Simulation summary

compound & space group & case & theory & result \\
\hline
GaScBN3 & P3m1 & at the lattice parameters of GaAlBN3 & HSEsol & calculated minimum direct band gap 4.145 eV \\
Ga3Al3N5P & Cm & - & PBEsol & E_form -0.79 eV atom⁻¹ \\
ordered PtNiSi0.5Ge1.5 & Pm & - & LAK & electronic density of states near the Fermi level (within about 0.2 eV) 0.282 states/eV per atom \\
WVS4 & P-6m2 & strained +3% in shear between [0001] and [11-20] & PBE+D3(BJ) & electronic density of states near the Fermi level (within about 0.2 eV) 0.297 states/eV per atom; spin polarisation in the vicinity of the Fermi level -38.53 %; maximum site-projected spin moment 0.679 μ_B; strain energy Es 0.839 meV per atom; tangential stress 0.509 GPa \\